We ran HSE06 at r2SCAN's lattice on the La-H pair (La_Ca–Hᵢ) in cubic calcium difluoride (charge state 0, C_4v symmetry) and found that its length of the defect's H-La bond is 2.301 angstrom.